formula, space group, case, experiment, method, calculated bandgap energy [eV]
Bi₂SeTe₂, C2/m, -, "Bi2SeTe2 (R-3m): band gap 0.29 eV (maximum of Bi2Te3-Bi2Se3 solid solutions, near this composition)", r2SCAN0, 1.35
HfSSe₃Zr, Cm, "sheet, thickness of 3 layers", -, HSE06@PBE, 1.31
CaGeO₃ perovskite, Pnma, -, -, vdW-DF, 2.31
ScAuGa, Pnma, -, -, AM05, 0.00
GaSe₂Y, R-3m, "(11-20) surface plane, 6.0 Å thick layer", -, DFT-HSE06, 1.05
BRu, P6₃/mmc, "(10-10) surface plane, 7.4 Å thick layer", -, DFT-PBEsol, 0.00
Ge₃NbTa₄, I4/mcm, "(100) surface plane, 10.1 Å thick layer", -, DFT-HSE06, 0.00
LaSeTeTl, R3m, -, -, DFT-r2SCAN, 1.69